Simulation summary

Compound; Functional; Band offset CBM(second layer) − CBM(first layer) [eV]; Band offset VBM(first layer) − VBM(second layer) [eV]; Theoretical bandgap of the first layer [eV]; Theoretical bandgap of the second layer [eV]
AlP₀.₁₂₅As₀.₈₇₅/AlAs heterojunction, (001) orientation, at the in-plane lattice constant of GaAs; HSE06 + spin-orbit coupling; 0.0507; -0.0530; 1.97; 1.97
AlP₀.₇₅As₀.₂₅/AlP₀.₂₅As₀.₇₅ heterojunction, (001) orientation, at the in-plane lattice constant of AlAs₀.₆₂₅P₀.₃₇₅; HSE06 + spin-orbit coupling; 0.205; -0.222; 1.98; 1.96